r²SCAN+SOC gives holes in TiSn9O20 [C2/m] a thermopower S with 1e+18 carriers/cm³ at 600 K of 641 μV/K, a thermopower S with 1e+19 carriers/cm³ at 600 K of 443 μV/K, a thermopower S with 1e+20 carriers/cm³ at 600 K of 250 μV/K and a thermopower S with 1e+21 carriers/cm³ at 600 K of 81 μV/K.